Simulation summary

Si₂GeSn [P3m1], under 2 GPa by r2SCAN meta-GGA → volume 23.6 Å³/atom